When the etch step (*O)2SiF2 + HF(g) → (*O)SiF3 + *OH (HF breaking the Si-O back bond, with a neighbouring group of the surface as the proton's relay) on amorphous SiO2 surface with 4.1 OH nm⁻² (initial bond lengths at one Si site: Si–F 1.58 and 1.58 Å, Si–O 1.59 and 1.61 Å, cell area 1.45 nm²) is calculated with ωB97M-V//r²SCAN+rVV10 (remark: r2SCAN+rVV10 missed its lab check on barriers; one patch of a glass that a learned potential made; one site of one small amorphous model; the surface is metastable, as it has a lower form), the reverse barrier is 2.36 eV.